Simulation summary

HfMoSb4 in Cm, Bi substituting for Sb (next to 3 Hf and 2 Mo), 1 in 32
functional: BEEF-vdW
remark: doubtful: it includes the strain energy of another functional's geometry
substitution energy: 0.6 eV

Ta3Pt4 in #139
functional: hybrid DFT (HSE06)
calculated energy gap: 0.0 eV

TiW4(110) surface in #87, film 19.9 angstroms in thickness
functional: PET-MAD-S 1.6 (machine-learned potential)
surface energy γ: 4.1 J m-2

Zn3Al4Ga in #166
functional: MACE-MPA-0 (machine-learned potential)
remark: doubtful: the cell and its end members may not have kept one structure
mixing enthalpy with respect to R-3m Zn3Ga5 and R-3m Zn3Al5: -0.873 meV/atom

LiBaBi(100) surface in #129, film 12.4 angstroms in thickness
functional: PET-OMAD-S (machine-learned potential)
surface energy γ: 0.6 J m-2

CaPtP in Pmc21, (110) surface, 3.8 Å film
functional: DFT (r2SCAN)
EA: 2.0 eV

Li7TaO6 in #146, iridium incorporated on the tantalum sublattice, 1 in every 4 substituted
functional: DFT (r2SCAN)
net μ_spin per cell: 2 μB
largest local magnetic moment (spin contribution): 0.988 μB

Rh2Au3Zn4 in P-3m1, (11-20) surface, 8.6 Å film
functional: DFT (r2SCAN)
work function: 4.8 eV

Co3Pd3Ni(11-20) surface in #160, film 6.5 angstroms in thickness
functional: DFT-PBEsol
net spin moment: 1.0 μB/atom

TlFeBr3(001) surface in #62, film 15.1 angstroms in thickness
functional: DFT (r2SCAN)
calculated energy gap: 1.1 eV

HgWO4 in #15, zinc incorporated on the mercury sublattice, 1 in every 4 substituted
functional: DFT-PBEsol
substitution energy: -1.7 eV

Gd2ZrO5 in Cmcm, (001) surface, 5.4 Å film
functional: DFT (r2SCAN)
remark: doubtful: it includes the strain energy of another functional's geometry
surface energy γ: 1.4 J m-2

MgNiH3 in #221
functional: SevenNet-0 (machine-learned potential)
atomic volume: 7 Å³ per atom

ordered Sn0.5Ge0.5Te in #160, 2D sheet, 1 monolayer
functional: DFT (LDA)
remark: doubtful: it includes the strain energy of another functional's geometry
formation energy from the elements: 0.0 eV atom⁻¹

LaAg4Al2(100) surface in #139, film 10.4 angstroms in thickness
functional: DFT (r2SCAN)
remark: doubtful
N(E) within ~0.2 eV of EF: 0.493 states/eV per atom

BaZn2Bi2(10-11) surface in #164, film 7.2 angstroms in thickness
functional: DFT-PBEsol
ionisation energy: 3.7 eV

ZrTi2Nb6(001) surface in #12, film 14.0 angstroms in thickness
functional: HSE12s+SOC
remark: doubtful: it includes the strain energy of another functional's geometry
surface energy γ: 2.3 J m-2

Ta5Nb2N7 in #187
functional: r2SCAN+D3(BJ)+SOC
calculated occupied-unoccupied gap: 0.000 eV

MgY2HfO6 in P21/c, (010) surface, 11.3 Å film
functional: HISS
remark: doubtful: it includes the strain energy of another functional's geometry
surface energy γ: 1.5 J m-2

Fe5PtPdNi3(010) surface in #38, film 5.4 angstroms in thickness
functional: PBEsol+DMFT
highest long-lived on-site d-electron moment in the paramagnetic (PM) phase: 2.783 μB
max. d-shell μ_inst: 2.928 μB

In6GaBi2, thin film exposing the (001) face, ~8 Å thick, indexed on the ordered crystal's axes, outermost In replaced by Sn
functional: DFT-PBEsol
remark: doubtful
N(E) within ~0.2 eV of EF: 0.588 states/eV per atom

Sn3Ge8Si in #8, neutral tin self-interstitial, supercell of 36 atoms
functional: DFT (r2SCAN)
largest displacement of a host atom: 0.209 Å

Ag2AuIn(11-20) surface in #156, film 6.0 angstroms in thickness
functional: DFT-PBEsol
remark: doubtful
N(E) within ~0.2 eV of EF: 0.344 states/eV per atom

Mo6CoRh in #200
functional: SCAN
N(E) within ~0.4 eV of EF: 0.974 states/eV per atom
near-EF spin polarization: -7.97 %
largest local magnetic moment (spin contribution): 1.786 μB

AuCuIn, thin film exposing the (001) face, ≈14-Å-thick layer, indices in the ordered crystal's lattice basis
functional: hybrid DFT (HSE06)
N(E) within ~0.2 eV of EF: 0.253 states/eV per atom

1T-TiSe2 in #164, calcium incorporated on the titanium sublattice, 1 in every 9 substituted
functional: rVV10
N(E) within ~0.4 eV of EF: 0.325 states/eV per atom

Fe5Co3PdNi in P4mm
functional: DFT-PBEsol
stiffness matrix element C44: 126.5 GPa
largest local magnetic moment (spin contribution): 2.829 μB
Poisson's ratio (Voigt–Reuss–Hill average): 0.328
speed of sound (longitudinal, polycrystalline): 5.939 km/s
aggregate shear-wave velocity VS: 3.002 km/s
θD from elastic constants: 444.7 K

Ba5In2Sn in #69, antimony incorporated on the tin sublattice, 1 in every 4 substituted
functional: DFT (r2SCAN)
N(E) within ~0.4 eV of EF: 0.948 states/eV per atom

Ti4Co7Ge6 in Im-3m, In substituting for Ge, 1 in 12
functional: DFT (r2SCAN)
substitution energy: 1.4 eV

Hf3TiVN5 in #160, neutral vacant hafnium site (site 2 of 3), supercell of 40 atoms
functional: DFT (r2SCAN)
N(E) within ~0.4 eV of EF: 0.391 states/eV per atom
near-EF spin polarization: 27.18 %
largest local magnetic moment (spin contribution): 1.639 μB

D022 TaAl3, indium incorporated on the aluminum sublattice (site 2 of 2), 1 in every 27 substituted
functional: vdW-DF2
N(E) within ~0.4 eV of EF: 0.191 states/eV per atom

CsKZnSn in #38, barium incorporated on the potassium sublattice, 1 in every 8 substituted
functional: PET-OMat-S (machine-learned potential)
substitution energy: -0.2 eV